r²SCAN+U gives VW3(PO4)6 [P1] an other spins edge below the valence band top of 2.04 eV and an other spins edge above the conduction band bottom of 0.54 eV.